formula, system, method, remark, result
"TiN(111) slab capped by a complete O plane in place of the next N plane, with one O–H bond per three capping O atoms", "surface Ti atom (bonded to 3 O, and to O and 2 Cl of the adsorbate; 1.1 Å above the adsorbate-free surface's top heavy atom) beside intact adsorbed MoOCl4, surface coverage 1.08 nm⁻²", r²SCAN on r²SCAN+rVV10 geometries, an idealized termination; a bond of the surface opens, Ti Bader charge (ground state) 2.00 e; m_spin at the Ti site (ground state) -0.20 Bohr magnetons
gaseous HfCl(OMe)2, name: chlorodimethoxohafnium, ωB97M-V without VV10//ωB97X-D3(BJ), not checked against measurements, static isotropic electronic polarizability α_iso 14.8 Å3
L12 Al3Sc Σ5 (310)[001] symmetric tilt boundary with Cu replacing Al, GB solute coverage = 0.95 atoms nm⁻², RPBE, not checked against measurements, "ΔE_seg, most stable site, referenced to the like site in bulk Al3Sc (negative for binding) -0.56 eV"
clean Ge(001)-2x1, "reaction As (second layer) + Ge (top layer) → As (top layer) + Ge (second layer) (direct exchange between the top two layers; the two bonded atoms swap places directly, with no adatom or vacancy to help), 2.56 nm² surface cell", r²SCAN+rVV10, not checked against measurements, activation energy barrier (Ea) 1.29 eV; reverse barrier 1.81 eV
bare Ru(0001) surface, "reaction RuO4 → RuO3* + O* (dissociative adsorption), 1.01 nm² surface cell", rev-vdW-DF2//r²SCAN+rVV10, not checked against measurements, "reaction energy at the most stable site found, from separated reactants to product -5.28 eV"
"clean W(110) vs. a-Si3N4, σ(NH2) = 4.3 nm⁻², σ(NH) = 4.3 nm⁻²", "initial uptake of trichloro(cyclopentadienyl)hafnium after the inhibitor acetic acid (100 Pa; a full layer wherever it stays), gas-phase precursor at a pressure of 10 Pa", transition-state theory on optB88-vdW//r²SCAN+rVV10 (no better than guessing on published processes), "r2SCAN+rVV10 missed its lab check on sticking probabilities; first steps on ideal surfaces, not a film's selectivity; one patch of a glass that a learned potential made; the limits are for a further step that takes 1 s or no time; the slab has a lower form; this approach missed its lab check on selectivity; uptake on Si3N4 may be too low; uptake on W(110) is rough", "lower bound on log10 of the ratio of uptake rates, W(110) to Si3N4, at 150 °C -21.5; lower bound on log10 of the ratio of uptake rates, W(110) to Si3N4, at 250 °C -19.5; lower bound on log10 of the ratio of uptake rates, W(110) to Si3N4, at 350 °C -18.1; upper bound of log_10(r_W(110)/r_Si3N4), r = uptake rate, at 150 °C -14.3; upper bound of log_10(r_W(110)/r_Si3N4), r = uptake rate, at 250 °C -11.2; upper bound of log_10(r_W(110)/r_Si3N4), r = uptake rate, at 350 °C -9.1"
HF attack on an InCl2(H2O)-SbH2 cluster representing InSb with In–Sb bond rupture in aqueous medium, "microsolvated by 3 extra waters, 1 mol/L etchant, metal binds the entering ligand first", ωB97M-V/C-PCM//B3LYP-D4, this method missed its lab check; includes the metal's uptake of water; the metal may hold too few waters, "complexation free energy at 25 °C (reactant complex minus separated reactants) 15.1 kJ mol⁻¹; ΔG‡(TS1) vs. separated reactants (In–F formation, 25 °C) 29.5 kJ mol⁻¹; relative Gibbs energy of intermediate 1 (bond intact, new group other than H2O on the metal center, 25 °C, separated reactants = 0) 16.4 kJ mol⁻¹; TS2 free energy referenced to the free reactants (H-transfer step, T = 25 °C) 121.9 kJ mol⁻¹; relative Gibbs energy ΔG of INT2 (bond uncleaved, incoming non-water group bound to the metal, 25 °C, separated reactants as zero) 41.9 kJ mol⁻¹; relative Gibbs energy of the post-reaction complex (25 °C, separated reactants as zero) 28.6 kJ mol⁻¹"
a-SiO2 with an OH site density of 4.1 sites/nm², "MoO2Cl2 adsorbed on a full inhibitor layer of (diethylamino)trimethylsilane (bound by SiMe3(NEt2) + H* → SiC3H9* + C4H11N; 2.8 per nm²), less one molecule per cell,, 1.45 nm² supercell", HSE06-D3(BJ)//r²SCAN+rVV10, not checked against measurements; one patch of a glass that a learned potential made; the slab has a lower form, "adsorption energy for molecular (undissociated) adsorption, negative if favourable -0.63 eV"
"interstitial Ga atom in amorphous hydrogenated silicon carbonitride, a-SiCN:H, containing 21 at.% H", "q = +3, midgap Fermi level, mean over the most stable site in each supercell", DD-PBE0 on r²SCAN geometries, not checked against measurements; the glass is a bond-switching model; the guest binds to a flaw of the glass in some cells; the glass settled further in some cells, solution energy relative to a free gallium atom -0.34 eV
"Nd-substituted rutile TiO2 with interstitial hydrogen (8-f.u. supercell, 1 Nd_Ti, 1 H_i)", "lowest-energy arrangement identified, zero stress, space group P1, ideal rutile cell setting with a ≤ b", DFT (LDA), the same calculation in PBEsol on the r2SCAN+rVV10 structure missed its lab check; the rutile cell is partly reconstructed, optical relative permittivity parallel to a 6.19; ε∞ along b 6.15; ε^∞_cc 6.92
splitting of Si(OSiH3)F2-OSiH3 (SiO2 model cluster) at the Si–O bond by H2O2 (its O–O bond remaining unbroken) under aqueous conditions, "associative pathway, 3 additional explicit waters, etchant concentration 1 mol/L", PBE0-D3(BJ)/SMD//B3LYP-D4, this method missed its lab check, "complexation free energy at 25 °C (reactant complex minus separated reactants) 34.4 kJ mol⁻¹; G_rel of the intermediate (adduct, 25 °C, separated reactants as reference) 57.3 kJ mol⁻¹; free-energy change from the separated reactants to the second transition state (Si–O bond scission accompanied by hydrogen transfer) at 25 °C 77.8 kJ mol⁻¹; relative Gibbs energy of the post-reaction complex (25 °C, separated reactants as zero) 62.5 kJ mol⁻¹"
reaction 5/9 Al3Sc(s) + Al(CH3)2Cl(g) → 2/3 Al4C3(s) + 1/3 ScCl3(s) + 2/9 ScH2(s) + 25/9 H2(g), -, rev-vdW-DF2, "this method missed its lab check, putting depositions too far uphill", E_elec(products) − E_elec(reactants) -0.65 eV; Gibbs free energy of reaction at 200 °C and 1 bar partial pressure of each gas -1.58 eV; Gibbs free energy of reaction at 300 °C and 1 bar partial pressure of each gas -1.67 eV; Gibbs free energy of reaction at 400 °C and 1 bar partial pressure of each gas -1.76 eV
amorphous Si2N2O, "reaction Si-N + NH3 → Si-NH2 + H-N of one molecule with one Si-N bond, at one 1.79 Å bond picked for a low transition state, with the attacked Si bonded to 4 N, and the leaving N to 3 Si at angles of 93° and 156° to the bond", PBE0-D3(BJ) on r²SCAN+rVV10 geometries, a learned potential made the glass, "calculated Γ-point band gap of the cell before the molecule is introduced 5.38 eV; calculated Eg (supercell, Γ, pre-reaction complex) 5.46 eV; calculated band gap Eg at Γ for the transition structure 5.47 eV; calculated Eg (supercell, Γ, product state) 5.48 eV"
the intermediate in the aqueous cleavage of the Ge-Ge bond of Ge(GeH3)(OH)2-GeH3 (a cluster model of germanium) by NH3, "3 further explicit waters, etchant at 1 mol/L, direct path with no adduct; at this point: with the bond broken and a new group on the center", B3LYP-D4/C-PCM, -, Ge(central)–Ge(leaving) bond length 4.373 Å; interatomic distance between Ge and N in the new bond 1.976 Å; angle θ between the newly formed bond and the bond to the leaving group (LG) 60 degrees
"Zn-substituted wurtzite Al0.67Sc0.33N, 18.8% on cation sites, with 6.25% of N sites vacant to compensate", "σ = 0, single SQS configuration, Al23Sc16Zn9N45", r²SCAN+rVV10, -, Bader charge of Al (average) 2.49 e; Bader charge of Sc (average) 1.88 e; Bader charge of Zn (average) 1.00 e; Bader charge of N (average) -2.14 e
"Hf(MeCp)2Me(OMe) adsorbed on Si(100)-(2×1), with one Cl on each dimer atom", "molecular adsorption, coverage 0.42 nm⁻²", r²SCAN+rVV10, "at best metastable, as a reacted form is lower in r2SCAN+rVV10", "d_min(H_ads···Cl_surf), nonbonded 2.79 Å; largest change in Hf–C bond distance upon adsorption 0.013 Å"
[Y(H2O)8]³⁺(aq) + SO4²⁻(aq) ⇌ [Y(SO4)(H2O)7]⁺(aq) + H2O, "ligand, in any protonation state: sulfate", ωB97M-V/SMD//B3LYP-D4 with no outer waters, this method missed its lab check; the method's mean absolute error on like measurements is 8.1 log units, log10 of the stability constant at 25 °C 11.5; standard molar Gibbs energy of reaction at 25 °C -65.9 kJ mol⁻¹
adsorbed Ti(CH2)Cl3 on Si-terminated C54-TiSi2(111), -, optB88-vdW//rev-vdW-DF2, the same calculation in rev-vdW-DF2 missed its lab check, "formation energy relative to Ti(s), CH4(g), HCl(g) and H2(g) -3.91 eV"
bare monoclinic WO3(001), "ordered monolayer of the phosphonic acid C11H25O4P (R-PO(OH)2 → RPO3H* + H*, R = 11-hydroxyundecyl, H* on a surface anion), 3.69 molecules per nm², 2 per cell", rev-vdW-DF2, "not checked against measurements; protons moved, so the layer isn't quite the equation's product", "monolayer formation energy per molecule from the uncoated substrate and the vapor (negative values favorable) -2.79 eV; ΔE_rxn per unit area (vs uncoated surface + gas, negative if exothermic) -10.3 eV/nm²"
Al(111) with a terrace H coverage of 3.6 nm⁻², "etch step *AlH + *H → AlH2(g) (the Al is an adatom, and takes H from the terrace), 1.10 nm² surface cell", r²SCAN+rVV10, -, "ZPE(TS) − ZPE(IS), with IS the start of the reaction path -0.08 eV"
gas-phase reaction SnCpMe3 → SnCpMe2 + Me, -, a collision-limit estimate on CCSD(T)//PBE0-D3(BJ), not checked against measurements, "upper-bound log10 k(p→∞) at 200 °C, with k in s⁻¹ -13.4; upper-bound log10 k(p→∞) at 300 °C, with k in s⁻¹ -7.8; upper-bound log10 k(p→∞) at 400 °C, with k in s⁻¹ -3.9"
gas-phase reaction TaCl5 + SiH4 → TaHCl4 + SiH3Cl, -, CCSD(T)//PBE0-D3(BJ), not checked against measurements, enthalpy change of the reaction at 298 K 36.4 kJ mol⁻¹
freestanding (-111)-oriented monoclinic HfO2 (P21/c) thin film with a thickness of 6 cation layers, "bare, doped with 1 Ta for Hf and 1 N for O per 44 Å² cell, dopants in the middle layers", one-shot HSE06 on r²SCAN+rVV10 orbitals and geometries, not checked against measurements, solution energy (taking up monoclinic TaON and giving off monoclinic HfO2) 0.523 eV per Ta
"Ge(110), with one H on each top Ge atom", "etch step (*Ge)(*GeH)2GeH + H2O(g) → (*Ge)(*GeH)GeH(OH) + *GeH2 (H2O breaking the Ge-Ge chain bond), 1.36 nm² cell", RPBE//r²SCAN+rVV10, r2SCAN+rVV10 missed its lab check on barriers, intrinsic activation barrier (referenced to the adsorbed reactants) 2.12 eV; energy of the transition state with respect to the infinitely separated reactants 2.17 eV; reverse barrier 0.71 eV; overall forward barrier (maximum energy rise between any two states in reaction order) 2.17 eV
adsorbed hydrogen atom on a rhodium (111) surface already carrying 2.5 cyclopentadienyl ligands per square nanometer, surface cell area 1.57 nm², rev-vdW-DF2, -, "d(H_ads–Rh_surf), shortest 1.83 Å"
gas-phase transition state [WCl5···Si(OCH3)(OSiH3)3]‡ leading to W(OSi(OSiH3)3)Cl4 + CH3Cl, "doublet path, step 2 of 2; second reactant: a molecular model of a methoxy group; surface modeled: silica", ωB97X-D3(BJ), -, imaginary-mode wavenumber (magnitude) 496 1/cm; d(W–C) of the additional bond between the reactants 3.95 Å; Mayer bond order of the extra tungsten–carbon bond connecting the two reactant fragments 0.14; sum of Hirshfeld atomic charges Σq over the fragment from reactant 1 0.09 e; Nα − Nβ on the first reactant fragment 0.24
Ti substituting for Al at the Σ3 (112)[1-10] symmetric tilt grain boundary in CsCl-type NiAl, 1.24 solute atoms per nm², DFT (PBEsol), not checked against measurements, "ΔE_seg, most stable site, referenced to the like site in bulk NiAl (negative for binding) -0.05 eV"
amorphous indium gallium zinc oxide with an atomic ratio of In:Ga:Zn = 1:3:6, "Ga atom (bonded to 4 O; 3.37 Å from the defect) at interstitial H (charge -1; as a hydroxyl; nearest metals Ga at 2.3 Å, Zn at 2.4 Å, Zn at 2.5 Å, Zn at 2.6 Å and Zn at 2.6 Å)", DFT (r2SCAN), "such values missed their lab check; a learned potential made the glass; metals trap two of the electrons, and in HSE06 such forms are almost never as stable as charge +1; includes a lasting rearrangement of the glass", quadrupole interaction constant C_Q of the ⁷¹Ga nucleus -12.5 MHz; asymmetry parameter η of the electric field gradient tensor 0.85
AlN(10-10) with all Al on-top sites singly occupied by NH2 and all N on-top sites by H, "band of the Al-N stretch of NH2 bonded to Al (mixed with the motion of the slab's own bonds; the lower in wavenumber of 2 such; 2 modes per cell) at the reacting site before the step N-H* + Hf(NMe2)4 → N-Hf(NMe2)3* + HNMe2, cell area 0.9 nm²", DFT (PBEsol), -, intensity-weighted centroid of the harmonic frequencies 694 1/cm
a-InGaZnO4 (cooling rate 270 K/ps), "Ga atom (neighbours O at 1.80, 1.81, 1.87 and 1.88 Å; nearest metal Zn at 2.91 Å; 2.34 Å from the defect) at interstitial H (charge +1; as a hydroxyl; nearest metals Ga at 2.3 Å, Ga at 2.7 Å, Zn at 2.7 Å, In at 2.8 Å and Zn at 3.0 Å)", LAK ΔSCF on r²SCAN geometries, "not checked against measurements; a learned potential made the glass; without the cell's charged background, about 0.2 eV higher per unit of positive charge", "EB(Ga 2p) − ⟨EB(Ga 2p, defect-free film)⟩ 0.43 eV"
cyclo-C(CHCH3)CHCHCHCHCH adsorbed on Mo(111), -, r²SCAN+rVV10//rev-vdW-DF2, the same calculation in rev-vdW-DF2 missed its lab check, reaction energy of formation from gaseous CH4 and gaseous H2 6.26 eV
bare Cu(111) surface, "reaction [C5H4N]* + Hf(NEtMe)4 → NEtMe* + [C5H4N]Hf(NEtMe)3* (Hf(NEtMe)4 = tetrakis(ethylmethylamido)hafnium) at a full inhibitor layer of pyridine (bound by pyridine → C5H4N* + ½ H2; 4.7 per nm²), 1.48 nm² supercell", optB88-vdW//r²SCAN+rVV10, "not checked against measurements; a surface atom is drawn up, over an unknown barrier; from a constrained structure, not a true saddle", energy of the transition state with respect to the separated reactants 2.63 eV; ΔE‡ (from the adsorbed state) 3.58 eV